Q: What does PBE give for CsCl-type AgMg?
A: The electronic DOS in a window of about ±0.2 eV centered on the Fermi energy is 0.294 states/eV per atom and the mean Fermi speed is 12.78 10⁵ m/s.

Task: estimate the PBE+D3(BJ) result for BaGeAs$_{2}$ in P3m1, No. 156 (remark: doubtful).
Answer: electronic DOS in a window of about ±0.2 eV centered on the Fermi energy 0.562 states/eV per atom

Q: What does PBEsol give for Sb$_{3}$GaAs$_{4}$ in R3m, No. 160 (at the lattice parameters of In$_{3}$GaAs$_{4}$)?
A: The electronic DOS in a window of about ±0.2 eV centered on the Fermi energy is 0.403 states/eV per atom.

Task: estimate the PBEsol result for manganese rhodium nickel silicide (MnRhNiSi) in F$\bar{4}$3m, No. 216.
Answer: electronic DOS in a window of about ±0.2 eV centered on the Fermi energy 0.757 states/eV per atom, mean Fermi speed 3.592 10⁵ m/s, electron spin polarization in an energy window around E$_{F}$ -32.62 % and highest spin moment of any atom 3.328 Bohr magnetons

Q: What does MS2 give for Ti2Mo2CN in I-4m2?
A: The electronic DOS in a window of about ±0.2 eV centered on the Fermi energy is 0.821 states/eV per atom.

Task: estimate the PBEsol result for intermetallic RhAgCu$_{4}$ in Cm, No. 8.
Answer: electronic DOS in a window of about ±0.2 eV centered on the Fermi energy 0.478 states/eV per atom

Q: What does optB88-vdW give for WTi$_{2}$Si$_{2}$Ge$_{4}$ in C2, No. 5 (ε = +2.4% along [010], all other strain components zero)?
A: The electronic DOS in a window of about ±0.2 eV centered on the Fermi energy is 0.318 states/eV per atom.

Task: estimate the PBE result for AuInSe2 in I4/mcm (on the lattice of TlInSe2) (remark: doubtful).
Answer: electronic DOS in a window of about ±0.2 eV centered on the Fermi energy 0.237 states/eV per atom

Q: What does PBE give for platinum cadmium tin antimonide (Pt$_{3}$Cd$_{3}$SnSb) in Pmm2, No. 25?
A: The electronic DOS in a window of about ±0.2 eV centered on the Fermi energy is 0.309 states/eV per atom.

Q: What does PBE give for gadolinium cuprate (Gd$_{2}$CuO$_{4}$) in I4/mmm, No. 139 ((001) in-plane biaxial strain of +1.5%) (remark: doubtful)?
A: The electronic DOS in a window of about ±0.2 eV centered on the Fermi energy is 0.123 states/eV per atom and the electron spin polarization in an energy window around E$_{F}$ is 14.51 %.

Q: What does r2SCAN+D4 give for intermetallic AuAg$_{2}$Bi$_{2}$ in Cmce, No. 64?
A: The electronic DOS in a window of about ±0.2 eV centered on the Fermi energy is 0.419 states/eV per atom.

Task: estimate the PBE result for intermetallic Ru$_{4}$Co in R$\bar{3}$m, No. 166.
Answer: electronic DOS in a window of about ±0.2 eV centered on the Fermi energy 1.294 states/eV per atom, electron spin polarization in an energy window around E$_{F}$ -6.93 % and highest spin moment of any atom 1.474 Bohr magnetons

Q: What does PBEsol give for rhenium nitride (Re$_{3}$N) in P$\bar{6}$m2, No. 187 (under biaxial strain of +3% in the (11$\bar{2}$0) plane, other dimensions fixed) (remark: doubtful: the k-mesh, or the interpolation on it, may be too coarse)?
A: The electronic DOS in a window of about ±0.2 eV centered on the Fermi energy is 0.485 states/eV per atom and the mean Fermi speed is 5.573 10⁵ m/s.

Q: What does vdW-DF-cx give for InSbTe$_{3}$ in Cm, No. 8 (1 GPa)?
A: The electronic DOS in a window of about ±0.2 eV centered on the Fermi energy is 0.292 states/eV per atom.

Q: What does vdW-DF-C09 give for FeTi2S3Se in Cm?
A: The electronic DOS in a window of about ±0.2 eV centered on the Fermi energy is 0.593 states/eV per atom.

Task: estimate the LDA result for intermetallic TiCu in P4/mmm, No. 123 (remark: doubtful).
Answer: electronic DOS in a window of about ±0.2 eV centered on the Fermi energy 1.633 states/eV per atom and electron spin polarization in an energy window around E$_{F}$ -0.15 %

Q: What does r2SCAN+rVV10 give for TiSSe in P6$_{3}$mc, No. 186 (at the lattice parameters of MoSSe)?
A: The electronic DOS in a window of about ±0.2 eV centered on the Fermi energy is 0.211 states/eV per atom.

Q: What does PBE+D3(BJ) give for CuC2N2S2 in P-1 (+2% biaxial strain in the (010) plane, other dimensions held)?
A: The electronic DOS in a window of about ±0.2 eV centered on the Fermi energy is 0.246 states/eV per atom, the strain energy E$_{s}$ is 0.790 meV/atom and the mean in-plane normal stress in the tension-positive convention is 0.498 GPa.

Task: estimate the rev-vdW-DF2 result for GeBiSbTe4 in R3m, rhombohedral (+1.6% [1-100] uniaxial strain) (remark: doubtful).
Answer: electronic DOS in a window of about ±0.2 eV centered on the Fermi energy 0.187 states/eV per atom

Task: estimate the PBE result for HfTa2NbN4 in Cmmm (at 1.5 GPa).
Answer: electronic DOS in a window of about ±0.2 eV centered on the Fermi energy 0.383 states/eV per atom

Q: What does optB88-vdW give for ZrSeTe in P3m1 (remark: doubtful)?
A: The electronic DOS in a window of about ±0.2 eV centered on the Fermi energy is 0.246 states/eV per atom.

Q: What does PBE give for ordered Zr$_{0.25}$Ti$_{0.75}$Si in Pm, No. 6?
A: The electronic DOS in a window of about ±0.2 eV centered on the Fermi energy is 0.313 states/eV per atom.

Q: What does r2SCAN give for SiSn in Cm?
A: The electronic DOS in a window of about ±0.2 eV centered on the Fermi energy is 0.037 states/eV per atom.

Q: What does PBE give for a sheet of Nb2Se2STe?
A: The electronic DOS in a window of about ±0.2 eV centered on the Fermi energy is 0.846 states/eV per atom.

Q: What does PBE give for TaSiC$_{2}$ in P3m1, No. 156 ((0001) in-plane biaxial strain of +4.5%)?
A: The electronic DOS in a window of about ±0.2 eV centered on the Fermi energy is 0.488 states/eV per atom, the mean Fermi speed is 3.408 10⁵ m/s, the strain energy E$_{s}$ is 55.68 meV/atom and the mean in-plane normal stress in the tension-positive convention is 15.05 GPa.

Q: What does PBEsol give for niobium molybdenum silicide (NbMoSi$_{4}$) in Cmmm, No. 65?
A: The electronic DOS in a window of about ±0.2 eV centered on the Fermi energy is 0.285 states/eV per atom, the shear modulus (VRH average) is 159.7 GPa and the Young's modulus (Voigt–Reuss–Hill average) is 378.3 GPa.

Task: estimate the vdW-DF-cx result for PtCu3Sn4 in P2/m (+2% biaxial strain in the (010) plane, other dimensions held).
Answer: electronic DOS in a window of about ±0.2 eV centered on the Fermi energy 0.383 states/eV per atom

Q: What does LDA give for intermetallic RhCo in R$\bar{3}$m, No. 166?
A: The electronic DOS in a window of about ±0.2 eV centered on the Fermi energy is 1.678 states/eV per atom, the mean Fermi speed is 3.371 10⁵ m/s, the electron spin polarization in an energy window around E$_{F}$ is -13.59 % and the highest spin moment of any atom is 1.702 Bohr magnetons.

Task: estimate the WC result for intermetallic Fe$_{2}$Co$_{5}$Pt$_{3}$ in P3m1, No. 156.
Answer: electronic DOS in a window of about ±0.2 eV centered on the Fermi energy 1.150 states/eV per atom, electron spin polarization in an energy window around E$_{F}$ -54.00 % and highest spin moment of any atom 2.513 Bohr magnetons

Task: estimate the PBEsol result for manganese niobium arsenide (MnNbAs$_{2}$) in P$\bar{3}$m1, No. 164 (at the lattice parameters of MnNbSb$_{2}$).
Answer: electronic DOS in a window of about ±0.2 eV centered on the Fermi energy 0.431 states/eV per atom, mean Fermi speed 3.204 10⁵ m/s, electron spin polarization in an energy window around E$_{F}$ -7.42 % and highest spin moment of any atom 4.037 Bohr magnetons

Q: What does r2SCAN give for W3Mo in R-3m?
A: The electronic DOS in a window of about ±0.2 eV centered on the Fermi energy is 0.432 states/eV per atom and the mean Fermi speed is 8.112 10⁵ m/s.

Task: estimate the rev-vdW-DF2 result for TiW2NbSi4 in Pmm2 (+2% uniaxial strain along [010]).
Answer: electronic DOS in a window of about ±0.2 eV centered on the Fermi energy 0.473 states/eV per atom, strain energy E$_{s}$ 2.719 meV/atom and uniaxial stress σ (positive in tension) 3.630 GPa